Simulation summary

## LiCoGe [P63/mmc]
DFT (r2SCAN) results
net moment: 0.00 μB per atom

## ThGeSe [#139]
DFT (r2SCAN) results
energy of formation: -1.45 eV per atom

## Mn-Ir-Be compound MnIrBe2 [#225]
DFT (r2SCAN) results
energy of formation: -0.54 eV per atom

## scandium phosphide (ScP2) [#12]
DFT (r2SCAN) results
net moment: 0.00 μB per atom

## YSbSi2Se6 [R3]
rev-vdW-DF2 results
net moment: 0.00 μB per atom

## Cs4CoSe2I2 [#71]
r2SCAN+rVV10 results
net moment: 0.00 μB per atom

## lithium copper cadmium bromide (LiCuCdBr4) [#82]
DFT (PBE) results
energy of formation: -0.89 eV per atom

## Pt-Pb compound PtPb2 [#205]
DFT (r2SCAN) results
computed band gap: 0.00 eV

## Ti-Ni-Pt compound Ti2NiPt [#225]
DFT (r2SCAN) results
volume: 14.6 Å³ per atom

## strontium uranium germanide (Sr7UGe8) [#35]
DFT (PBE) results
net moment: 0.00 μB per atom

## Y-Cu-Sn compound YCuSn [#194]
DFT (r2SCAN) results
bulk modulus: 80 GPa

## K-Pr-Bi compound KPrBi6 [#225]
DFT (r2SCAN) results
remark: 4f moments left out
net moment: 0.00 μB per atom

## lead hexafluorozirconate [#51]
r2SCAN+rVV10 results
volume: 12.6 Å³ per atom

## Cs2ThI3Cl3 [P3m1]
DFT (r2SCAN) results
volume: 43.3 Å³ per atom

## anti-Ruddlesden-Popper Ba4Bi2O
hybrid DFT (HSE06) results
computed least direct gap: 1.05 eV

## murdochite (PbCu6O8)
DFT (r2SCAN) results
largest atomic moment: 0.55 μB
magnetisation: 0.00 T
lead of parallel spins over the best other order: -79 meV per magnetic atom